DFT-PBEsol gives the (101) CuAl2-type iron hemiboride surface (4.8 Å film) a mean distance to the nearest neighbour of 2.049 Å, a distance between the film's outermost nuclei of 3.590 Å and a shortest distance between two atoms of 1.987 Å.
DFT-PBEsol predicts that the (100) SnSi₂CGe₂ surface in Imm2, No. 44 (5.4 Å film) has a mean distance to the nearest neighbour of 2.173 Å, a distance between the film's outermost nuclei of 4.818 Å and a shortest distance between two atoms of 1.415 Å.